Simulation summary

When the reaction Ge-S + HBr → Ge-Br + H-S of one molecule with one Ge-S bond in amorphous GeS2 (at one 2.21 Å bond picked as typical, with the attacked Ge bonded to 4 S, and the leaving S to 2 Ge at an angle of 98° to the bond) is calculated with r2SCAN+rVV10 (remark: a learned potential made the glass), the zero-point correction to the energy of the molecule beside the bond before it reacts (relative to the free gas and the empty glass) is 0.04 eV.